- cesium titanium oxide Cs₂Ti₂O₅ (No. 12): r2SCAN mean distance between the cesium site and the 3 closest atoms 3.117 Å